Calculated properties

Task: estimate the PET-OMAD-S+D3(BJ) (machine-learned potential) result for SrCuInSe3 [P21/m].
Answer: incompressibility 51 GPa